[optB88-vdW//rev-vdW-DF2] reaction IrCp(CO)2(g) + 5/8 N2H4(g) → Ir(s) + 3/4 CpH(g) + 5/4 HCN(g) + 2 CO(g) + 7/8 H2(g) (remark: this method missed its lab check, putting depositions too far uphill): electronic energy of reaction = 2.31 eV, reaction free energy ΔG(T = 200 °C, pi = 1 bar for each gas) = -0.34 eV, reaction free energy ΔG(T = 300 °C, pi = 1 bar for each gas) = -0.81 eV, reaction free energy ΔG(T = 400 °C, pi = 1 bar for each gas) = -1.28 eV
[optB88-vdW//rev-vdW-DF2] the reaction Mo(CH2CHCH2)Cp(CO)2(g) + 18 H2O(g) → Mo(s) + 10 CO2(g) + 23 H2(g) (remark: this method missed its lab check, putting depositions too far uphill): electronic energy of reaction = 6.50 eV, reaction free energy ΔG(T = 200 °C, pi = 1 bar for each gas) = -4.50 eV, reaction free energy ΔG(T = 300 °C, pi = 1 bar for each gas) = -5.96 eV, reaction free energy ΔG(T = 400 °C, pi = 1 bar for each gas) = -7.48 eV